Calculations on substitutional Fe on the Ir site (FeIr) in IrCa4O6 [R-3c, #167] (1 in 4) with r²SCAN+rVV10 yield a net spin moment of the cell of 5 μB and a largest spin moment on one atom of 1.786 μB.

Calculations on the neutral O vacancy (VO) (4-fold site) in Ti2CuO5 [C2/c, #15] (32-atom cell) with HLE16 (remark: doubtful: the moment doesn't fit the electron count, so bands are partly filled on this k-mesh) yield a net spin moment of the cell of 1.299 μB and a largest spin moment on one atom of 0.353 μB.